When trigonal ordered In0.5Al0.5As0.5Sb0.5 in P3m1 is calculated with rSCAN, the formation energy per atom is -0.35 eV/atom.

We ran r2SCAN on trigonal Pb4Sn2C3Ge3 in P3m1 and found that its formation energy per atom is 0.83 eV/atom.

When rhombohedral ordered Cd0.2Zn0.8S in R3m is calculated with LAK (remark: doubtful: it includes the strain energy of another functional's geometry), the formation energy per atom is -1.04 eV/atom.

When tetragonal hafnium titanium vanadium nitride HfTiVN3 in I4mm is calculated with optB88-vdW (remark: doubtful: it includes the strain energy of another functional's geometry), the formation energy per atom is -1.77 eV/atom.

We ran PBE on tetragonal barium lead tin oxide BaPb2Sn3O9 in P4/mmm and found that its formation energy per atom is -1.61 eV/atom.

We ran r2SCAN on RbTaF3 in Pm-3m (remark: doubtful: it includes the strain energy of another functional's geometry) and found that its formation energy per atom is -2.02 eV/atom.

When orthorhombic lithium nickel tin fluoride LiNi2SnF9 in Cccm is calculated with PBE+U, the formation energy per atom is -2.56 eV/atom.

We ran PBE+U on BaCo2O3 in Cmmm and found that its formation energy per atom is -1.74 eV/atom.

We ran SevenNet-0+D3(BJ) (machine-learned potential) on tetragonal ordered In0.25Ga0.25Al0.5N in P-42m and found that its formation energy per atom is -0.87 eV/atom.

When hexagonal ordered Ti2In0.5Al0.5C in P-6m2 is calculated with r2SCAN (remark: doubtful: it includes the strain energy of another functional's geometry), the formation energy per atom is -0.81 eV/atom.

When orthorhombic intermetallic Er5Ni2In4 in Pbam is calculated with PBE, the formation energy per atom is -0.53 eV/atom.

When Ga3AlN4 in P-43m is calculated with RPBE (remark: doubtful: it includes the strain energy of another functional's geometry), the formation energy per atom is -0.52 eV/atom.